Calculated properties

According to HSE06 ΔSCF on r2SCAN+rVV10 geometries, a surface Zn atom (bonded to H and 3 O; 1.0 Å below the adsorbate-free surface's top heavy atom) beside reacted SiHMe3 (split into C3H9Si (on O) and H (on Zn)) on hydroxylated wurtzite ZnO(0001) (5.6 bridging OH/nm²) (adsorbed at an areal density of 0.92/nm²) (remark: its lab check passed, but had no case like this; the slab has an unscreened polarization field; the slab's own field lowers the top's lines by roughly 0.2 eV against the substrate's; other products may be lower) has a ΔBE(Zn 2p3/2) vs. the substrate peak of -0.13 eV.